| Compound | Symmetry | Functional | Result |
|---|---|---|---|
| monoclinic C16H8F6O2 | P2_1/c | r2SCAN+rVV10 | hole effective mass along the b axis 1.0 m_e |
| monoclinic K3PO4·7H2O | P2_1 | r²SCAN | hole effective mass along the b axis 15 m_e; hole effective mass along [001] 42 m_e |